Computed values

When monoclinic palladium selenate (C2/c) is calculated with r2SCAN+U, the density is 4.49 g/cm3 and the energy above the convex hull of competing phases is 77 meV atom⁻¹.
We ran r2SCAN+rVV10 on tetragonal P$_{2}$S$_{6}$Th (P4$_{2}$/m) and found that its density is 3.43 g/cm3, its energy above the convex hull of competing phases is -29 meV atom⁻¹ and its atomization energy per atom is 4.53 eV/atom.
When rhombohedral AgPd$_{2}$Si$_{4}$ (R$\bar{3}$m) is calculated with r2SCAN meta-GGA, the density is 6.18 g/cm3, the energy above the convex hull of competing phases is 224 meV atom⁻¹, the atomization energy per atom is 4.32 eV/atom and the N(E$_{F}$) is 0.33 per eV per atom.
We ran r2SCAN+rVV10 on rhombohedral BiLa$_{3}$S$_{6}$ (R$\bar{3}$) and found that its density is 4.62 g/cm3, its energy above the convex hull of competing phases is 77 meV atom⁻¹ and its atomization energy per atom is 5.30 eV/atom.
We ran r2SCAN meta-GGA on monoclinic magnesium thiocyanate (C2/m) and found that its density is 1.81 g/cm3, its energy above the convex hull of competing phases is 186 meV atom⁻¹ and its atomization energy per atom is 4.93 eV/atom.
We ran r2SCAN meta-GGA on trigonal BaMg$_{2}$Sb$_{2}$ (P$\bar{3}$m1) and found that its density is 4.38 g/cm3, its energy above the convex hull of competing phases is -112 meV atom⁻¹ and its atomization energy per atom is 3.08 eV/atom. In experiments on it, the density is 4.47 g/cm³ (Al2CaSi2 type, X-ray density).
We ran r2SCAN+rVV10 on cubic vanadium (Pm$\bar{3}$n) and found that its density is 6.31 g/cm3, its energy above the convex hull of competing phases is 43 meV atom⁻¹, its atomization energy per atom is 4.89 eV/atom and its N(E$_{F}$) is 0.76 per eV per atom. Experimentally, V (Im-3m) has a density of 6.1 g/cm³ (293 K) and a cohesive energy of 5.31 eV per atom (0 K).
We ran r2SCAN meta-GGA on orthorhombic CScTa (Pmmn) and found that its density is 8.53 g/cm3, its energy above the convex hull of competing phases is 6 meV atom⁻¹, its atomization energy per atom is 7.14 eV/atom and its N(E$_{F}$) is 0.30 per eV per atom.
When rock-salt terbium bismuthide is calculated with r2SCAN+rVV10, the density is 9.78 g/cm3, the energy above the convex hull of competing phases is -267 meV atom⁻¹ and the N(E$_{F}$) is 0.12 per eV per atom.
We ran r2SCAN+rVV10 on cubic ordered Mg$_{0.125}$Zn$_{0.875}$Te (F$\bar{4}$3m) and found that its density is 5.42 g/cm3, its energy above the convex hull of competing phases is 11 meV atom⁻¹ and its atomization energy per atom is 2.69 eV/atom.
We ran r2SCAN meta-GGA on orthorhombic Co$_{13}$Ga$_{3}$ (Amm2) and found that its density is 8.92 g/cm3, its energy above the convex hull of competing phases is 49 meV atom⁻¹, its atomization energy per atom is 4.39 eV/atom and its N(E$_{F}$) is 0.46 per eV per atom.
When rhombohedral Sr$_{4}$Te$_{3}$ (R$\bar{3}$m) is calculated with r2SCAN meta-GGA, the density is 4.19 g/cm3, the energy above the convex hull of competing phases is 53 meV atom⁻¹, the atomization energy per atom is 3.69 eV/atom and the N(E$_{F}$) is 0.18 per eV per atom.
We ran r2SCAN meta-GGA on Cd6MnO8 (Fm-3m) and found that its density is 7.17 g/cm3, its energy above the convex hull of competing phases is 21 meV atom⁻¹ and its atomization energy per atom is 3.57 eV/atom.
When zinc-blende beryllium selenide (F$\bar{4}$3m) is calculated with r2SCAN meta-GGA, the density is 4.25 g/cm3, the energy above the convex hull of competing phases is -939 meV atom⁻¹ and the atomization energy per atom is 4.10 eV/atom. In the lab, BeSe (F-43m) shows a density of 4.315 g/cm³ (sphalerite) and a cohesive energy of 725 kJ/mol (heats of formation).
We ran r2SCAN meta-GGA on cubic lutetium nitride (Fm$\bar{3}$m) and found that its density is 11.81 g/cm3, its energy above the convex hull of competing phases is -730 meV atom⁻¹ and its atomization energy per atom is 6.63 eV/atom. When it is measured, the density is 11.59 g/cm³ (NaCl type).
We ran r2SCAN meta-GGA on rhombohedral Hf$_{3}$O$_{13}$Pb$_{4}$Te (R3m) and found that its density is 9.22 g/cm3, its energy above the convex hull of competing phases is -11 meV atom⁻¹ and its atomization energy per atom is 5.68 eV/atom.
We ran r2SCAN+U on Ti2V4O9 (P-3c1) and found that its density is 4.77 g/cm3 and its energy above the convex hull of competing phases is -10 meV atom⁻¹.
When CaNi2Ge2 (I4/mmm) is calculated with GGA-PBEsol, the density is 6.25 g/cm3, the energy above the convex hull of competing phases is -38 meV atom⁻¹ and the N(E$_{F}$) is 0.61 per eV per atom.
We ran r2SCAN meta-GGA on rhombohedral tristrontium aluminate (R$\bar{3}$c) and found that its density is 4.06 g/cm3, its energy above the convex hull of competing phases is 18 meV atom⁻¹ and its atomization energy per atom is 5.89 eV/atom.
We ran HSE06 hybrid DFT on orthorhombic Ag$_{2}$PdS (Cmcm) and found that its density is 8.37 g/cm3 and its energy above the convex hull of competing phases is 27 meV atom⁻¹.
When orthorhombic NbSiZr (Pnma) is calculated with r2SCAN meta-GGA, the density is 6.50 g/cm3, the energy above the convex hull of competing phases is -51 meV atom⁻¹, the atomization energy per atom is 6.41 eV/atom and the N(E$_{F}$) is 0.56 per eV per atom.
When HgMoO4 (C2/c) is calculated with r2SCAN+rVV10, the density is 7.44 g/cm3, the energy above the convex hull of competing phases is -68 meV atom⁻¹ and the atomization energy per atom is 4.64 eV/atom.
When monoclinic Mg$_{3}$Se$_{2}$Te (C2/c) is calculated with r2SCAN meta-GGA, the density is 4.42 g/cm3, the energy above the convex hull of competing phases is 60 meV atom⁻¹ and the atomization energy per atom is 3.35 eV/atom.
We ran r2SCAN meta-GGA on trigonal Ga$_{2}$NiSe$_{4}$ (P$\bar{3}$m1) and found that its density is 5.24 g/cm3, its energy above the convex hull of competing phases is -17 meV atom⁻¹ and its atomization energy per atom is 3.54 eV/atom.